DFT results

hybrid DFT (HSE06) predicts that self-trapped holes (a peroxide at charge +2) in amorphous Ga-Zn oxide (Ga:Zn = 1:5) (Fermi level at the conduction band minimum, against the perfect film) (remark: a learned potential made the glass; not checked against measurements, and a related check on crystals missed) has a standard deviation over sites at the top of the valence band of the formation energy (charge +2) of 0.25 eV.